Calculated properties

DSH predicts that the neutral point defect V_F (site 1 of 3) in triclinic MgAuF₅ in P1̄ (cell size N_atoms = 28) (remark: doubtful) has a theoretical widest gap near the Fermi level of 5.020 eV.
PBEsol+DMFT predicts that CrGaAl2 in I4/mmm has a largest lasting moment of a d shell in the paramagnet of 1.656 μB and a largest instantaneous moment of a d shell of 2.480 μB.
r²SCAN+D3(BJ) predicts that monoclinic Ta₂Mo₂SSe₆I in Pm (close dopant pair) (remark: doubtful: the average over energy may be far from the value at the Fermi level itself, and can even change the other way) has a density of states within about 0.4 eV of the Fermi level of 0.350 states/eV per atom.
r²SCAN+D4 gives the point defect F_O in monoclinic AgCu₂O₄ in C2/c (1 in every 16 substituted) a substitution energy of -1.37 eV.
PBEsol+DMFT predicts that La substituting for Y (6-fold site) in YCo3Ga2 in P6/mmm (1 in 6) has a largest lasting moment of a d shell in the paramagnet of 0.763 μB and a largest instantaneous moment of a d shell of 1.579 μB.
PET-OMAD-S (machine-learned potential) gives Sc5GeSe2S3 in C2/m a shear modulus (Hill average) of 47.95 GPa, a Young's modulus (Hill average) of 118.1 GPa, a highest zone-centre vibration of the computed cell of 297.7 cm⁻¹, an energy of mixing from Sc5GeSe5 and Sc5GeS5 in the C2/m structure of 11.97 meV/atom, a Poisson's ratio (Hill average) of 0.231 and a longitudinal speed of sound in a polycrystal of 5.741 km/s.
HSE06 predicts that the monoclinic La₂AgSi (0 1 0) surface in P2₁/m (8.8-Å-thick slab) (remark: doubtful: it includes the strain energy of another functional's geometry) has a surface energy of 0.93 J/m2.
r2SCAN predicts that a (010) slab of LaNi₂Zn₅ (ca. 7 Å thick, in the ordered crystal's own setting, outermost Zn sites occupied by Mg) has a density of states within about 0.2 eV of the Fermi level of 0.585 states/eV per atom.
GW (G0W0 from r²SCAN) gives the (010) surface of Ge3Si in Pmm2 (6.5 Å film, hydrogen-capped) a theoretical band gap of 1.97 eV.
GAM predicts that the point defect Ge_Sb in tetragonal FrMnSb in P4/nmm (1 in every 8 substituted) (remark: doubtful: it includes the strain energy of another functional's geometry) has a substitution energy of 1.35 eV.
PBEsol predicts that the (110) surface of MnPtCuAl in F-43m (10.6 Å film) has a surface energy of 1.66 J/m2.
PBEsol predicts that the trigonal Y₂ZrRh₃ (101̄0) surface in P3̄m1 (12.2-Å-thick slab) has a surface energy of 1.47 J/m2.
r²SCAN+D4 gives the point defect Cl_O (next to 2 Cd, 2 Mg and 2 Zn) in orthorhombic MgCdZn₂O₄ in Cmmm (1 in every 16 substituted) a substitution energy of 3.88 eV.
r2SCAN predicts that Zr4Bi2Sb in I-42d has a density of states within about 0.4 eV of the Fermi level of 0.720 states/eV per atom.
r²SCAN+D3(BJ)-ATM gives tetragonal LaY₂InO in P4/mmm a density of states within about 0.4 eV of the Fermi level of 0.648 states/eV per atom.
r2SCAN predicts that the neutral point defect V_N (site 2 of 3) in monoclinic Hf₂Mo₄CN₅ in C2 (cell size N_atoms = 36) has a mean outward shift of the defect site's first shell of neighbours of 0.043 Å and a largest shift of a host atom of 0.078 Å.